We ran r2SCAN on an In atom (bonded to 5 O; to 6 O without the defect; 2.47 Å from the defect) at an O vacancy (charge +2; the missing O was bonded to 1 In and 2 Ga; nearest metals Ga at 2.2 Å, In at 2.5 Å, Ga at 2.7 Å, Ga at 3.2 Å and In at 3.7 Å) in melt-quenched amorphous InGaZnO4 (quench rate 3 K/ps) (remark: not checked against measurements; a learned potential made the glass; includes a lasting rearrangement of the glass; without the cell's charged background, about 0.2 eV higher per unit of positive charge; with the core hole its sign may differ) and found that its initial-state In 1s binding-energy shift (relative to its element's mean in the defect-free film) is 0.57 eV and its initial-state In 1s binding-energy shift (relative to the same atom without the defect) is 0.32 eV.